{"formula": "Ni2MnIn", "sg": "I4/mmm", "xc": "r2SCAN", "ε_1 at 633 nm": -1.9, "absorptive part ε_2 of the complex permittivity for 633 nm light": 14}
{"formula": "Mg3Ni", "sg": "Pnma", "xc": "r2SCAN", "Im ε_inter at ħω = 3 eV": 8.3, "Im ε_inter at ħω = 5 eV": 2.0}
{"formula": "Mg3Rh2Pt", "sg": "P-3m1", "xc": "r2SCAN", "mean Bader effective charge Q_B of Mg [e]": 1.60, "mean Bader effective charge Q_B of Rh [e]": -1.44, "mean Bader effective charge Q_B of Pt [e]": -1.93}
{"formula": "CsNbOCl4", "sg": "C2", "xc": "r²SCAN+rVV10", "effective mass of electrons [mₑ]": 4.00}
{"formula": "Y9Mg4Pt", "sg": "P63/mmc", "xc": "r2SCAN", "nearest-neighbour bond length d(Y–Pt) [Å]": 2.83, "smallest magnesium–magnesium separation d_min [Å]": 3.05, "nearest-neighbour bond length d(Y–Mg) [Å]": 3.32}
{"formula": "Y6PtTe2", "sg": "P-62m", "xc": "r²SCAN+rVV10", "Y 4d orbital occupancy per atom": 2.2, "yttrium 4d band centre (filled states only, Fermi level at zero) [eV]": -1.80, "Pt 5d orbital occupancy per atom": 8.9, "platinum 5d band centre (filled states only, Fermi level at zero) [eV]": -3.77, "Te 5s orbital occupancy per atom": 1.6, "tellurium 5s band centre (filled states only, Fermi level at zero) [eV]": -12.57}
{"formula": "Y6NiZn5", "sg": "Cmmm", "xc": "r2SCAN", "elastic shear modulus [GPa]": 35.7, "Young's modulus E [GPa]": 91.1, "Poisson ratio (ν)": 0.28, "mass density [g/cm3]": 5.78, "incompressibility K [GPa]": 68.5, "universal anisotropy": 0.26}
{"formula": "CaCu3MnRu3O12", "sg": "R-3", "xc": "r²SCAN+U", "DOS(E_F) [per eV per atom]": 0.33}
{"formula": "Pb3SnBr6Cl2", "sg": "C2/m", "xc": "r²SCAN+rVV10", "effective mass of electrons [mₑ]": 0.48}
{"formula": "tetragonal spinel lithium zinc niobate", "xc": "r2SCAN", "electron effective mass for density of states calculations [mₑ]": 1.0, "effective DOS N_c (T = 300 K) [per cm³]": 2.6e+19, "gap to the next-higher conduction band [eV]": 0.51, "effective mass of holes [mₑ]": 3.0, "effective hole mass for density of states calculations [mₑ]": 2.9, "VB effective density of states at room temperature [per cm³]": 1.2e+20}
{"formula": "Mg2RhGa6", "sg": "P-3m1", "xc": "r2SCAN", "Rh 4d orbital occupancy per atom": 8.5, "rhodium 4d band centre (filled states only, Fermi level at zero) [eV]": -2.86, "Ga 4s orbital occupancy per atom": 1.1, "gallium 4s band centre (filled states only, Fermi level at zero) [eV]": -6.67, "Ga 4p orbital occupancy per atom": 2.3, "gallium 4p band centre (filled states only, Fermi level at zero) [eV]": -4.08}
{"formula": "CaCdSbI", "sg": "R-3m", "xc": "r²SCAN + SOC", "energy separation of the spin-split valence bands [meV]": 0.00, "valence-band spin-splitting constant [eV Å]": 0.00, "spin-orbit-induced spin splitting in the conduction band [meV]": 0.00, "spin-splitting coefficient α for conduction electrons [eV Å]": 0.00}
{"formula": "CuCoTiS4", "sg": "Imma", "xc": "r2SCAN", "Im ε_inter at ħω = 0.5 eV": 14, "Im ε_inter at ħω = 0.75 eV": 16, "Im ε_inter at ħω = 1 eV": 13, "Im ε_inter at ħω = 1.25 eV": 9.1, "Im ε_inter at ħω = 1.5 eV": 9.5, "Im ε_inter at ħω = 2 eV": 14}
{"formula": "BeGa2S4", "sg": "I-4", "xc": "r2SCAN", "enthalpy of formation [eV per atom]": -0.94}
{"formula": "CrNpF6", "sg": "R-3", "xc": "r²SCAN+U", "electron effective mass for density of states calculations [mₑ]": 5.0, "effective DOS N_c (T = 300 K) [per cm³]": 2.8e+20, "energy offset of the next same-spin conduction band [eV]": 0.00, "E_CBM(opposite spin) − E_CBM [eV]": 1.11, "effective mass of holes [mₑ]": 29, "effective hole mass for density of states calculations [mₑ]": 21}
{"formula": "Ba2Au2Bi", "sg": "Immm", "xc": "r²SCAN+rVV10", "elastic shear modulus [GPa]": 18.1, "Young's modulus E [GPa]": 48.0, "Poisson ratio (ν)": 0.32, "mass density [g/cm3]": 9.46, "incompressibility K [GPa]": 44.7, "universal anisotropy": 0.41}